Formula  Case  Functional  Remark  Result
pyridine adsorbed on hydroxylated α-Al2O3(0001), with 15.3 bridging OH per nm²  coverage 0.73 per nm², intact  r2SCAN+rVV10  -  deformation energy of the substrate 0.05 eV; adsorbate strain energy (distortion/interaction analysis) 0.01 eV; interaction energy of adsorbate and substrate frozen in their adsorbed geometries -0.69 eV; nonlocal dispersion contribution to the adsorption energy -0.31 eV
H2S on a (2×2)-O overlayer at hcp hollows on Ru(0001), θ_O = 1/4 ML  coverage 0.99 per nm², intact  r2SCAN+rVV10  -  deformation energy of the substrate 0.04 eV; adsorbate strain energy (distortion/interaction analysis) 0.01 eV; interaction energy of adsorbate and substrate frozen in their adsorbed geometries -1.46 eV; nonlocal dispersion contribution to the adsorption energy -0.26 eV; ΔE_ZPE on adsorption 0.09 eV; maximum harmonic frequency of the adsorbate 2568 cm-1
aniline adsorbed on chlorinated monoclinic HfO2(-111), with 2.3 terminal Cl and 6.9 bridging Cl per nm²  coverage 0.76 per nm², intact  r2SCAN+rVV10  -  deformation energy of the substrate 0.14 eV; adsorbate strain energy (distortion/interaction analysis) 0.01 eV; interaction energy of adsorbate and substrate frozen in their adsorbed geometries -0.81 eV; nonlocal dispersion contribution to the adsorption energy -0.38 eV
WCl5 adsorption complex on OH-covered amorphous SiO2, with 4.1 OH groups/nm²  coverage 0.69 per nm², intact  r2SCAN+rVV10  one small patch, and a learned potential made the glass; the surface is metastable, as it has a lower form  deformation energy of the substrate 0.26 eV; adsorbate strain energy (distortion/interaction analysis) 0.58 eV; interaction energy of adsorbate and substrate frozen in their adsorbed geometries -1.98 eV; nonlocal dispersion contribution to the adsorption energy -0.34 eV; ΔE_ZPE on adsorption 0.02 eV; maximum harmonic frequency of the adsorbate 399 cm-1
tricarbonyl(2,3-dimethylbutadiene)ruthenium adsorbed on Si(100)-(2×1), with one OH and one H on each dimer, and every OH on the same side of the row  coverage 0.85 per nm², intact  r2SCAN+rVV10  -  deformation energy of the substrate 0.10 eV; adsorbate strain energy (distortion/interaction analysis) 0.01 eV; interaction energy of adsorbate and substrate frozen in their adsorbed geometries -0.78 eV; nonlocal dispersion contribution to the adsorption energy -0.46 eV
atomic Cl adsorbed on AlN(10-10), with one NH2 on each top Al and one H on each top N  coverage 1.08 per nm²  r2SCAN+rVV10  -  deformation energy of the substrate 1.52 eV; interaction energy of adsorbate and substrate frozen in their adsorbed geometries -3.22 eV; nonlocal dispersion contribution to the adsorption energy -0.14 eV; ΔE_ZPE on adsorption 0.02 eV; maximum harmonic frequency of the adsorbate 165 cm-1
octafluorocyclobutane adsorbed on TiN(111), with a full layer of O in the places of the next N, and H on one O in three  coverage 1.08 per nm², intact  r2SCAN+rVV10  an idealized termination  deformation energy of the substrate 0.00 eV; adsorbate strain energy (distortion/interaction analysis) 0.01 eV; interaction energy of adsorbate and substrate frozen in their adsorbed geometries -0.50 eV; nonlocal dispersion contribution to the adsorption energy -0.32 eV
SiCl4 adsorbed on bare monoclinic WO3(001)  coverage 0.92 per nm², intact  r2SCAN+rVV10  -  deformation energy of the substrate 0.04 eV; adsorbate strain energy (distortion/interaction analysis) 0.02 eV; interaction energy of adsorbate and substrate frozen in their adsorbed geometries -0.61 eV; nonlocal dispersion contribution to the adsorption energy -0.39 eV; ΔE_ZPE on adsorption 0.02 eV; maximum harmonic frequency of the adsorbate 623 cm-1